{"formula": "R3m phase of InGaZnO₄ with lutetium impurities occupying 6.25% of the indium lattice sites (7.7×10²⁰ per cm³)", "case": "crystal with Ga and Zn in separate layers, periodic array of neutral dopants, at the undoped r2SCAN lattice, no spin-orbit coupling", "xc": "r2SCAN", "remark": "not checked against measurements", "dopant-induced VB edge shift (host-core reference) [eV]": -0.005, "unfolded weight at the valence band edge E_v [%]": 99, "proportion of the VBM wavefunction residing on Lu [%]": 0.1, "shift of the conduction band minimum on doping, referenced to the host atomic cores [eV]": 0.067, "CBM spectral weight [%]": 99, "proportion of the CBM wavefunction residing on Lu [%]": 0.7}
{"formula": "2H-MoTe2 (P63/mmc) with Se on 2.08% of the Te sites (5.4×10²⁰ cm⁻³)", "case": "bulk layered crystal, periodic array of neutral dopants, at the undoped r2SCAN+rVV10 lattice, no spin-orbit coupling", "xc": "TASK on r2SCAN+rVV10 geometries", "remark": "not checked against measurements", "dopant-induced VB edge shift (host-core reference) [eV]": 0.007, "unfolded weight at the valence band edge E_v [%]": 100, "proportion of the VBM wavefunction residing on Se [%]": 0.6, "shift of the conduction band minimum on doping, referenced to the host atomic cores [eV]": 0.007, "CBM spectral weight [%]": 94, "proportion of the CBM wavefunction residing on Se [%]": 0.4}